MgO (space group Fm-3m), B on Mg's site next to N on O's site, charge -1, spin 1/2, about Cs symmetry, nucleus: O with 6 Mg at 2.02 to 2.12 Å, 4.02 Å from the atom with the most spin by DD-PBE0 on HSE06 geometries (remark: this charge is never the stable one) → isotropic ¹⁷O HFCC -6.47 MHz, electron–nuclear dipolar coupling constant T for ¹⁷O (A∥ = A$_{iso}$ + 2T) -0.55 MHz, ¹⁷O NQCC 0.38 MHz, integrated spin magnetization in the atom's Voronoi volume 0.004 electrons